We ran r²SCAN+rVV10 on 2H-PbI2 (space group P-3m1) and found that its computed smallest valence-to-conduction band gap at the same k-point is 2.590 eV. Measurements on it find a band gap of 2.32 eV (298 K, direct). We ran LMBJ on CsRbI2O6 (space group Pm) and found that its mh* (harmonic average over directions) is 1.015 m0. We ran DFT-HSE06 on BeCu2S4Zr (space group Ama2, no. 40) and found that its E_f is -1.0 eV/atom. When Al2NiRh (space group Fm-3m, no. 225) is calculated with DFT-HSE06, the average DOS within approximately ±0.2 eV of the Fermi level is 0.479 states/eV per atom, the ⟨vF⟩ is 6.160 10⁵ m/s, the elastic tensor component C11 is 165.2 GPa, the elastic tensor component C12 is 203.7 GPa and the elastic tensor component C44 is 112.4 GPa. When Al3Fe2Mn (space group Cmmm, no. 65) is calculated with OFR2, the V/N is 12 Å³ per atom. We ran DFT-PBEsol on Cu2SiSe3 (space group Cc) (-0.8% biaxial strain in the (010) plane) and found that its V/N is 20 Å³ per atom. We ran PET-OMat-S (machine-learned potential) on BaCrNiO5Y (space group P4mm, no. 99) and found that its shear modulus (VRH average) is 62.30 GPa, its E_VRH is 161.3 GPa, its elastic tensor component C11 is 252.5 GPa, its elastic tensor component C12 is 134.8 GPa, its elastic tensor component C13 is 62.00 GPa and its elastic tensor component C33 is 191.5 GPa. When Ge2SbScTe5 (space group P3m1, no. 156) (at 1 gigapascals) is calculated with evGW0@r²SCAN (remark: doubtful), the computed smallest valence-to-conduction band gap at the same k-point is 0.536 eV. When MgPb3Se2Te2 (space group Cmm2, no. 35) is calculated with DFT-PBEsol, the V/N is 30 Å³ per atom. When K2PdH3Cl (space group Amm2) is calculated with DFT-r2SCAN, the photon energy at which the absorption coefficient reaches 10 μm⁻¹ is 2.874 eV, the reflectance at 589 nm is 11.19 %, the refractive index at 589 nm is 2.005, the 589 nm extinction coefficient is 0.000 and the 193 nm extinction coefficient is 0.763. When O4Ru (space group C2/c, no. 15) ((001) biaxial strain, ε = +1%) is calculated with PET-OMat-S+D3(BJ) (machine-learned potential), the V/N is 16 Å³ per atom. We ran DFT-PBEsol on In2Mg3Si3 (space group Immm, no. 71) and found that its E_f is 0.0 eV/atom. When SrCaF4 (space group P4/mmm) is calculated with DFT-HSE06, the V/N is 15 Å³ per atom. When Mg2PbZnS4 (space group P3m1) is calculated with MACE-MPA-0 (machine-learned potential) (remark: without LO-TO splitting), the top zone-centre optical mode is 345 cm-1. When GeBr4 (space group I-42m) (at 6 GPa) is calculated with r²SCAN+D3(BJ) (remark: doubtful), the mh* (harmonic average over directions) is 0.674 m0. When gamma-O3W ((010) biaxial strain, ε = +1.5%) is calculated with DFT-HSE06, the average electron effective mass is 0.37 m0. Experiment gives unstrained O3W (P21/c) an electron mass of 0.9 m_e (298 K, approximate value). We ran MACE-MPA-0 (machine-learned potential) on CCoEr (space group P4_2/mmc, no. 131) (uniaxial ε_[100] = +1.6%, ε⊥ = 0) and found that its strain energy is 4.086 meV/atom and its uniaxial tensile stress (negative in compression) is 5.441 GPa. We ran DFT-r2SCAN on O4Sn2Ti (space group P4_2/mbc, no. 135) ((001) biaxial strain, ε = +1.5%) and found that its mh* (harmonic average over directions) is 0.931 m0, its strain energy is 2.759 meV/atom and its direction-averaged in-plane stress σip (positive for tension) is 2.168 GPa. We ran DFT-HSE06 on Ag3AsS4 (space group Pmn21) (+2% biaxial strain in the (100) plane, other dimensions held) and found that its average nearest-neighbor distance is 2.341 Å, its shortest Ag–X distance (X in the first shell) is 2.585 Å and its maximum first-shell bond length around silver is 2.647 Å. We ran DFT-PBEsol on O6TiY3 (space group R3, no. 146) and found that its V/N is 13 Å³ per atom. When Cd2HgSn2Te5 (space group P-1, no. 2) is calculated with vdW-DF2, the computed band-gap energy is 0.0 eV. When CdCuO2 (space group I-42d, no. 122) is calculated with DFT-HSE06, the computed band-gap energy is 0.0 eV. We ran PET-OMAD-S (machine-learned potential) on Al5PdY (space group P4/mmm, no. 123) and found that its E_f is -0.5 eV/atom. We ran DFT-PBEsol on Hg2S2SeZn (space group I4mm, no. 107) and found that its average DOS within approximately ±0.2 eV of the Fermi level is 0.343 states/eV per atom. We ran DFT-HSE06 on Al12FeRu3 (space group Amm2, no. 38) ((001) biaxial strain, ε = -2.25%) and found that its computed smallest valence-to-conduction band gap at the same k-point is 1.114 eV. When AlMn5Si2 (space group I4/mmm, no. 139) is calculated with DFT-PBEsol, the bulk elastic modulus is 202 GPa. When CdHgSi2Te8Tl4 (space group P-42m, no. 111) is calculated with SCAN, the mh* (harmonic average over directions) is 0.584 m0 and the median optical transition energy is 3.490 eV. When Co2PtPd (space group P4/mmm) is calculated with DFT (LDA) (remark: without LO-TO splitting), the top zone-centre optical mode is 269 cm-1. When N6Zn (space group C2, no. 5) ((010) biaxial strain, ε = +0.8%) is calculated with DFT-PBEsol (remark: doubtful), the average electron effective mass is 1.30 m0. We ran PET-OMat-S (machine-learned potential) on WCoNi2 (space group I4/mmm) and found that its shear modulus (VRH average) is 111.4 GPa, its E_VRH is 290.0 GPa, its elastic tensor component C11 is 344.1 GPa, its elastic tensor component C12 is 226.4 GPa, its elastic tensor component C13 is 171.2 GPa and its elastic tensor component C33 is 361.9 GPa. We ran DFT-PBEsol on Ta3Nb2VAs3P3 (space group C2) and found that its V/N is 16 Å³ per atom. We ran DFT-PBEsol on Nb3Al2Mo3 (space group Immm) and found that its bulk elastic modulus is 196 GPa.